First-principles data

CuLi$_7$ (Fmmm, orthorhombic), keeping the Au$_7$Cu lattice by r2SCAN+rVV10 -> density of states within about 0.2 eV of the Fermi level 0.402 states/eV per atom
BiNb$_2$S$_6$ (C2/m, monoclinic) by HSE06 hybrid DFT -> density of states within about 0.2 eV of the Fermi level 0.094 states/eV per atom
Al$_3$As$_2$Sb (Immm, orthorhombic) by MVS -> density of states within about 0.2 eV of the Fermi level 0.220 states/eV per atom
RuGa (Immm) by DFT-LDA -> density of states within about 0.2 eV of the Fermi level 0.753 states/eV per atom, mean Fermi velocity 4.229 10⁵ m/s
HgInPdPt (Pmmm, orthorhombic), at 8 gigapascals by DFT (PBEsol) -> density of states within about 0.2 eV of the Fermi level 0.426 states/eV per atom, mean Fermi velocity 6.693 10⁵ m/s
Co$_3$Ni$_7$ (Amm2, orthorhombic), -1% uniaxial deformation along [100] by DFT (PBEsol) -> density of states within about 0.2 eV of the Fermi level 1.281 states/eV per atom, spin polarisation near the Fermi level -75.41 %, largest spin moment on one atom 1.683 μB, energy relative to the unstrained cell 0.666 meV/atom, uniaxial stress, positive in tension -1.855 GPa
AgNi$_3$SbSn$_2$ (Cm, monoclinic), at 12 gigapascals by WC -> density of states within about 0.2 eV of the Fermi level 0.426 states/eV per atom
GaNb$_2$ (I4/mmm, tetragonal), keeping the Nb$_2$Sn lattice by TPSS -> density of states within about 0.2 eV of the Fermi level 1.090 states/eV per atom, mean Fermi velocity 2.454 10⁵ m/s
Al$_2$CoFe$_2$Ga$_2$ (Fmmm, orthorhombic), (001)-plane biaxial strain: -1.5% by AM05 -> density of states within about 0.2 eV of the Fermi level 0.443 states/eV per atom
AgCo$_4$Ti$_5$ (P4/mmm, tetragonal) by r2SCAN meta-GGA -> density of states within about 0.2 eV of the Fermi level 0.624 states/eV per atom, spin polarisation near the Fermi level 54.97 %, largest spin moment on one atom 1.238 μB
IS$_4$Ti$_2$Y (P4/mmm, tetragonal), (001)-plane biaxial strain: -1% by DFT-LDA -> density of states within about 0.2 eV of the Fermi level 0.654 states/eV per atom
Au$_3$Te$_4$V (P$\bar{4}$2m, tetragonal) by r2SCAN meta-GGA -> density of states within about 0.2 eV of the Fermi level 0.231 states/eV per atom
A15 Nb$_3$Si, +2.4% [001] uniaxial strain, lateral dimensions fixed by DFT-LDA -> density of states within about 0.2 eV of the Fermi level 1.283 states/eV per atom
Ge$_2$HfNi (Pmn2$_1$, orthorhombic), (100)-plane biaxial strain: +3%, cell clamped out of plane by r2SCAN meta-GGA -> density of states within about 0.2 eV of the Fermi level 0.433 states/eV per atom, energy relative to the unstrained cell 19.35 meV/atom, mean in-plane stress, positive in tension 5.822 GPa
CuO (C2/m, monoclinic) by r2SCAN meta-GGA -> density of states within about 0.2 eV of the Fermi level 0.493 states/eV per atom, mean Fermi velocity 2.490 10⁵ m/s
NiRu$_3$ (Pmm2, orthorhombic), (001)-plane biaxial strain: +0.75% by LAK -> density of states within about 0.2 eV of the Fermi level 1.044 states/eV per atom, mean Fermi velocity 3.489 10⁵ m/s, energy relative to the unstrained cell 2.241 meV/atom, mean in-plane stress, positive in tension 3.648 GPa
Al$_2$CoPt$_2$ (Imm2, orthorhombic) by DFT-LDA -> density of states within about 0.2 eV of the Fermi level 0.642 states/eV per atom
ordered SbGaS$_{0.5}$Se$_{2.5}$ (P$\bar{3}$m1, trigonal) by r2SCAN+D3(BJ) -> density of states within about 0.2 eV of the Fermi level 0.134 states/eV per atom
hexagonal close-packed Sn by DFT (PBEsol) -> density of states within about 0.2 eV of the Fermi level 0.498 states/eV per atom, mean Fermi velocity 12.78 10⁵ m/s, energy relative to the diamond structure -7.63 meV/atom
B$_3$InP$_4$ (P3m1, trigonal) by rev-vdW-DF2 -> density of states within about 0.2 eV of the Fermi level 0.181 states/eV per atom
TaPdHg2 (P4/mmm), on the lattice of ZrPdHg2 by MS-PBEl -> density of states within about 0.2 eV of the Fermi level 1.040 states/eV per atom
BiCu$_3$S$_4$ (P$\bar{4}$3m, cubic) by r2SCAN meta-GGA -> density of states within about 0.2 eV of the Fermi level 0.580 states/eV per atom
BrNiO (Pmmn, orthorhombic) by r2SCAN+rVV10 -> density of states within about 0.2 eV of the Fermi level 0.334 states/eV per atom, spin polarisation near the Fermi level 94.44 %, shear modulus (Hill average) 27.01 GPa, Young's modulus (Hill average) 68.93 GPa, largest spin moment on one atom 1.006 μB, Poisson's ratio (Hill average) 0.276
hexagonal B$_2$Nb by DFT-LDA -> density of states within about 0.2 eV of the Fermi level 0.322 states/eV per atom, mean Fermi velocity 8.549 10⁵ m/s